Calculated properties

Formula  System  Functional  Remark  C_Q(¹⁷O) [MHz]
amorphous In-Ga oxide (In:Ga = 2:1)  O atom (bonded to 1 In and 2 Ga at 1.85 to 2.08 Å), defect-free, quenched sample 5  HSE06 on r2SCAN geometries  such values missed their lab check; a learned potential made the glass  4.54